At the RPBE//rev-vdW-DF2 level, the reaction IrCl(CO)3* → IrCl(CO)2* + CO* on Si-terminated IrSi(011) (axes b < a < c) precovered with 3.8 N(CH3)2 per nm² (1.57 nm² surface supercell) (remark: the saddle has no imaginary mode on a rigid slab; any barrier to entering the layer is left out; the top lies below the separated reactants or products) shows a transition-state energy referenced to the vapor-phase reactant of 0.44 eV.
According to RPBE on rescaled r2SCAN geometries, F migration by the interstitial mechanism in Ta5N6 in P63/mcm (remark: not checked against measurements; the real crystal is probably full of vacancies, unlike this ideal one) has a classical energy barrier to three-dimensional migration (no ZPE) of 3.21 eV and an activation energy for three-dimensional migration including r2SCAN zero-point energy of 3.22 eV.
According to DFT-r2SCAN, N on O's site near the interface of amorphous HfO2 on amorphous InGaZn4O7 (2.8 Å into the amorphous HfO2 from interface 2, at a site bonded to 3 Hf + 1 Zn, Fermi level at the VBM of amorphous InGaZn4O7, against N2 molecules and O2 molecules) (remark: one site in one model; includes a wider rearrangement of the stack; not checked against measurements) has a formation energy for a defect charge of +3 of 2.01 eV and a formation energy for a defect charge of +2 of 2.66 eV.
According to RPBE//rev-vdW-DF2, (CH3)3CNH2* → (CH3)3CNH* + H* on Mo(110) precovered with 1.8 CH2CHCHCH2/nm² (1.12 nm² surface supercell) (remark: the layer has a lower arrangement that the search missed; any barrier to entering the layer is left out) has a transition-state energy referenced to the vapor-phase reactant of 0.83 eV.
At the DFT-HSE06 level, a substitutional P impurity at the O site in MgZnO2 in Pmc21 (ordered alloy structure, 2a position with a local environment of 2 Mg and 2 Zn, site–neighbour distances averaging 1.98 Å) shows a shortest P–O separation, defect charge +1 of 1.79 Å, a P displacement from the ideal lattice site, charge state +1 of 0.54 Å, a shortest P–Zn separation, defect charge 0 of 2.24 Å, a P displacement from the ideal lattice site, charge state 0 of 0.10 Å, a shortest P–Zn separation, defect charge -1 of 2.21 Å and a P displacement from the ideal lattice site, charge state -1 of 0.04 Å.
At the HSE06//r2SCAN+rVV10 level, the reaction OH(surface) + HBr(g) → Br(surface) + H2O(g) on hydroxyl-terminated monoclinic-phase HfO2(001) carrying 7.6 bridging OH groups per nm², after 3.8 OH groups per nm² were each replaced by one Br (surface unit cell of 1.05 nm²) (remark: not checked against measurements) shows a ΔEr averaged over the coverage interval starting at 1.9 nm⁻² and ending at this coverage of 0.11 eV.
At the PBEsol on HSE06 geometries level, a substitutional Al impurity at the Ge site next to a substitutional N impurity at the O site in alpha-quartz GeO2 in P3121 (charge +1, spin 1/2, about C1 symmetry, nucleus: Ge with 3 O at 1.72 to 1.77 Å and 1 N at 1.92 Å, 1.92 Å from the atom with the most spin) (remark: the isotropic part lacks core polarization) shows an isotropic ⁷³Ge hyperfine constant of 7.92 MHz and a ⁷³Ge dipolar hyperfine constant T (A∥ = a_iso + 2T) of 0.55 MHz.
According to r2SCAN on HSE06 geometries, Li on Ga's site next to Si on Ga's site in wurtzite GaN in P63mc (charge 0, spin 1/2, about Cs symmetry, nucleus: Li with 3 N at 1.95 to 2.02 Å, part of the defect, 2.47 Å from the atom with the most spin) has a ⁷Li Fermi contact coupling A_iso of -7.00 MHz, a dipolar HFCC A_dip of ⁷Li (A∥ = A_iso + 2A_dip) of 2.09 MHz, a nuclear quadrupole coupling constant of lithium-7 of -0.39 MHz and a ∫(ρ↑ − ρ↓) dV over the atom's Voronoi cell of 0.016 electrons.